Ga3Ti (No. 139)
functional: DFT-r2SCAN
plasma energy: 4.27 eV
rms electron group velocity at E_F: 6.37 ×10⁵ m/s
electrical resistivity times electron MFP: 18.5 ×10⁻¹⁶ Ω m²
ω_p,min: 3.14 eV
max. plasma freq.: 4.74 eV
ρ × λ (best axis): 15.3 ×10⁻¹⁶ Ω m²